Simulation summary

r2SCAN+rVV10 gives CaSnF6 [P42/mcm] a density of 4.32 g/cc, a ΔE vs. competing phases of -78 meV per atom and a cohesive energy E_c of 4.70 eV atom⁻¹. r²SCAN gives trigonal Al4 C14 Nb4 Si7 [P3m1] an atomic volume of 11 A^3/atom. r²SCAN gives Fe12GeSi8Te3 [P4mm] an atomic volume of 15 A^3/atom. r²SCAN gives NiMn3Mo2N6 [R-3m] a net spin moment of 0.0 μB/atom.